Simulation summary

rev-vdW-DF2//r2SCAN+rVV10 gives the removal of one surface atom as SiF4(g) on H-passivated Si(111) slab, one H per top Si atom, with 5.2 HF per square nanometre adsorbed on it (cell area 1.15 nm²) (remark: not checked against measurements; a rebuilt layer, which a real surface needn't reach; an upper bound) a removal energy at the easiest site found, with any ligands taken from the surface of 0.18 eV.
rev-vdW-DF2//r2SCAN+rVV10 gives the removal of one surface atom as SiH(g) on Si0.5Ge0.5(100)-(2×1), with one H on each dimer atom, after adsorbing 13.1 O per nm² (1.23 nm² cell) (remark: not checked against measurements; a rebuilt layer, which a real surface needn't reach; an upper bound; one random arrangement of the alloy) a removal energy at the easiest site found, with any ligands taken from the surface of 5.48 eV.
r2SCAN+rVV10 gives the removal of one surface atom as AlI(g) on initially bare Al(110), after adsorbing 4.4 I per nm² (0.90 nm² cell) (remark: not checked against measurements; an upper bound) a removal energy at the easiest site found, with any ligands taken from the surface of 2.91 eV.